Calculated properties

* Ni5Cu7 (space group C2/m), Pt substituting for Ni (next to 10 Cu and 2 Ni), 1 in 15: r2SCAN meta-GGA DOS within ~0.4 eV of E_F 0.801 states/eV per atom, spin polarisation in the vicinity of the Fermi level -45.06 %, largest local magnetic moment (spin contribution) 0.469 Bohr magnetons
* ZrTiMoCu (space group No. 216): BEEF-vdW DOS within ~0.4 eV of E_F 0.793 states/eV per atom
* SrIrSi (space group No. 129), neutral Vac(Sr), 24-atom supercell: HISS DOS within ~0.4 eV of E_F 0.413 states/eV per atom
* RuPtNi2 (space group No. 123): HISS DOS within ~0.4 eV of E_F 0.553 states/eV per atom
* MgLa2Zn4In3 (space group C222), Ge substituting for In (4-fold site), 1 in 9: DFT-LDA DOS within ~0.4 eV of E_F 0.358 states/eV per atom
* Nb14VSn (space group No. 123), Ta(Nb) (site 3 of 5), on 1 of 28 sublattice sites: SCAN+rVV10 DOS within ~0.4 eV of E_F 1.102 states/eV per atom
* Ni8AgCu4Sn3 (space group No. 47): r²SCAN+rVV10 DOS within ~0.4 eV of E_F 0.446 states/eV per atom
* PtNi3Al4 (space group No. 139): SG4 DOS within ~0.4 eV of E_F 0.442 states/eV per atom
* CrAl7 (space group No. 225), neutral Al(Cr), 32-atom supercell: AM05 DOS within ~0.4 eV of E_F 0.473 states/eV per atom, spin polarisation in the vicinity of the Fermi level -4.00 %, total magnetic moment per cell 8.957 Bohr magnetons, largest local magnetic moment (spin contribution) 2.784 Bohr magnetons
* NaIn3 (space group No. 221), neutral Vac(In), 32-atom supercell: DFT-LDA DOS within ~0.4 eV of E_F 0.409 states/eV per atom
* LiBa3Ru2O9 (space group No. 164), neutral Vac(Ba) (site 1 of 2), 30-atom supercell: r2SCAN meta-GGA DOS within ~0.4 eV of E_F 0.577 states/eV per atom
* Fe3Co3Pt2 (space group Fmmm): r2SCAN meta-GGA (remark: doubtful: it relaxed to a cell whose proportions differ from the given one's by over 8%) DOS within ~0.4 eV of E_F 0.668 states/eV per atom, spin polarisation in the vicinity of the Fermi level -63.79 %, arithmetic mean of the Voigt and Reuss shear moduli 72.00 GPa, Young's modulus E in the Hill approximation 192.2 GPa, largest local magnetic moment (spin contribution) 3.221 Bohr magnetons, VRH Poisson's ratio 0.335
* AgGa2Se4 (space group No. 82), Ge(Ga) (site 1 of 2), on 1 of 10 sublattice sites: DFT (PBEsol) DOS within ~0.4 eV of E_F 0.590 states/eV per atom
* Hf3Zr4CN6 (space group No. 1), neutral Vac(Zr) (site 2 of 4), 28-atom supercell: TASK DOS within ~0.4 eV of E_F 0.233 states/eV per atom
* Ti3Sn (space group No. 221), Zn(Sn), 25% Zn-doped: mTASK DOS within ~0.4 eV of E_F 1.058 states/eV per atom
* Zr5GaSn3 (space group P63/mcm), Al substituting for Sn, 1 in 12: OFR2 DOS within ~0.4 eV of E_F 0.659 states/eV per atom
* Zr3Pd4P4 (space group Immm), neutral Pd-on-Zr antisite (14-fold site), 33-atom cell: HSE06 hybrid DFT DOS within ~0.4 eV of E_F 0.282 states/eV per atom
* Pt5Sn2 (space group No. 123), Bi(Sn) (12-fold site), 25% Bi-doped: SG4 DOS within ~0.4 eV of E_F 0.370 states/eV per atom
* LaY5As6 (space group No. 12), neutral He(i), 36-atom supercell: r2SCAN meta-GGA DOS within ~0.4 eV of E_F 0.072 states/eV per atom
* A15 Ta3Au (space group No. 223), Ru(Au), on 1 of 8 sublattice sites: r2SCAN meta-GGA DOS within ~0.4 eV of E_F 0.982 states/eV per atom
* PdAuCu4Al6 (space group No. 139): r2SCAN meta-GGA (remark: doubtful) DOS within ~0.4 eV of E_F 0.214 states/eV per atom
* La2Ru2CGe2 (space group No. 12), Ca(La), on 1 of 8 sublattice sites: r2SCAN meta-GGA DOS within ~0.4 eV of E_F 0.475 states/eV per atom
* Ga3NAsSb (space group Cm): PBEsol+D3 DOS within ~0.4 eV of E_F 0.116 states/eV per atom
* Sr5Si2As (space group No. 140), neutral Vac(Si), 32-atom supercell: DFT-LDA DOS within ~0.4 eV of E_F 0.451 states/eV per atom